Zn6ZrO8 (Fm-3m); DFT-r2SCAN; lattice constant a 8.631 Å; density 6.318 g/cm³; mean distance to the nearest neighbour 2.121 Å